Calculated properties

IrPdCuGa (space group F-43m) was studied in r2SCAN+SOC, where its density of states N(E) averaged over approximately E_F ± 0.4 eV equals 0.405 states/eV per atom. The point defect Mn_Fe (site 1 of 3) in Co2Fe3Ni3 (space group P3m1) (doped with 16.7% manganese) was studied in optB86b-vdW, where its density of states N(E) averaged over approximately E_F ± 0.4 eV equals 1.311 states/eV per atom, its spin polarisation in the vicinity of the Fermi level equals -20.07 %, its total magnetization of the cell equals 19.36 μB and its largest local magnetic moment (spin contribution) equals 2.302 μB. Within DFT (PBEsol), Ti substituting for V (site 3 of 4) in V2Nb2C3Si (space group P3m1) (25% Ti) is found to have a density of states N(E) averaged over approximately E_F ± 0.4 eV of 0.478 states/eV per atom. Ag5La4Pd2 (space group P-1) was studied in DFT (r2SCAN), where its density of states N(E) averaged over approximately E_F ± 0.4 eV equals 0.661 states/eV per atom. Within AM05, the point defect P_Te in Pd6SnTe2 (space group P-62m) (1/6 substitution) is found to have a density of states N(E) averaged over approximately E_F ± 0.4 eV of 0.431 states/eV per atom. The point defect Cd_Pd (site 2 of 5) in GaMnPd14 (space group P4/mmm) (1/28 substitution) was studied in hybrid DFT (HSE06), where its density of states N(E) averaged over approximately E_F ± 0.4 eV equals 0.489 states/eV per atom, its spin polarisation in the vicinity of the Fermi level equals -36.54 % and its largest local magnetic moment (spin contribution) equals 4.423 μB. Within vdW-DF-cx, Rh3Te8 (space group R-3) is found to have a density of states N(E) averaged over approximately E_F ± 0.4 eV of 0.361 states/eV per atom. Within HISS, the point defect Ag_Cu in Cu2Pt7 (space group P-31m) (1/6 substitution) is found to have a density of states N(E) averaged over approximately E_F ± 0.4 eV of 0.597 states/eV per atom. AgCu8Pt3 (space group C2/m) was studied in vdW-DF2, where its density of states N(E) averaged over approximately E_F ± 0.4 eV equals 0.384 states/eV per atom. Within DFT (r2SCAN), a neutral Al-on-Sc antisite in ScAu2Al (space group Fm-3m) (32-atom cell) is found to have a density of states N(E) averaged over approximately E_F ± 0.4 eV of 0.392 states/eV per atom. The neutral point defect v_Si (site 2 of 7) in GeIr2Pt6Si7 (space group Pm) (supercell of 32 atoms) was studied in DFT (PBEsol), where its density of states N(E) averaged over approximately E_F ± 0.4 eV equals 0.257 states/eV per atom. The neutral point defect v_La in AsAuLa (space group P3m1) (supercell of 27 atoms) was studied in DFT (r2SCAN), where its density of states N(E) averaged over approximately E_F ± 0.4 eV equals 0.428 states/eV per atom. C2NbSi (space group Pmn2_1) was studied in optB88-vdW, where its density of states N(E) averaged over approximately E_F ± 0.4 eV equals 0.464 states/eV per atom. A neutral Al-on-Ag antisite in LaAg2Al3 (space group P6/mmm) (36-atom cell) was studied in r2SCAN+SOC, where its density of states N(E) averaged over approximately E_F ± 0.4 eV equals 0.324 states/eV per atom. Al substituting for Pt in PtSi2 (space group Fm-3m) (1 in 16) was studied in HSEsol, where its density of states N(E) averaged over approximately E_F ± 0.4 eV equals 0.236 states/eV per atom. Ta2VPd9 (space group P4/mmm) was studied in DFT (LDA) (remark: not the ground state), where its density of states N(E) averaged over approximately E_F ± 0.4 eV equals 0.921 states/eV per atom, its spin polarisation in the vicinity of the Fermi level equals 45.62 % and its largest local magnetic moment (spin contribution) equals 2.057 μB.